Computed values

Ga1 Mn3 Nb2 (P63/mmc), double counting: fixed, bands: r2scan, kelvin: 600 by r2SCAN+DMFT at 600 K with a fixed double counting, paramagnetic -> DMFT-calculated electronic gap of the paramagnet 0.0 eV, largest long-lived local moment along one axis in paramagnetic DMFT 1.07 μ_B, max. local √⟨m_z²⟩ (DMFT) 2.28 μ_B